At the DFT (LDA) level, BiSb3Te6 (#6) shows a mixing energy relative to Sb2Te3 and Bi2Te3 in the R-3m structure of 1.665 meV/atom.